formula, theory, remark, thermodynamic threshold energy at 0 K [eV]
gas-phase dissociative electron attachment e⁻ + SiCl2(PMe3) → SiCl(PMe3) + Cl⁻, r2SCAN-D4//ωB97X-D3(BJ), not checked against measurements, 0.56
dissociative electron capture by GaS to give Ga + S⁻ in the gas phase, PBE0-D3(BJ)//ωB97X-D3(BJ), not checked against measurements, 1.54